## pyrite-type CdO2
DFT (r2SCAN) results
calculated Kane energy of the transition across the least direct gap: 0.00 eV